Ag2CuAlSe4 (I-4) / TM / electronic density of states near the Fermi level (within about 0.2 eV): 0.780 states/eV per atom
1T-VTe2, (0001) in-plane biaxial strain of +1.5% / MS0 / electronic density of states near the Fermi level (within about 0.2 eV): 0.527 states/eV per atom / mean magnitude of the group velocity on the Fermi surface: 3.333 10⁵ m/s / near-E_F spin polarization: 61.88 % / largest single-site spin moment (m_max): 1.570 Bohr magnetons
Sc4PdPt2Ga (R-3m) / WC / electronic density of states near the Fermi level (within about 0.2 eV): 0.606 states/eV per atom
AgCuSn (No. 139) / WC / electronic density of states near the Fermi level (within about 0.2 eV): 0.325 states/eV per atom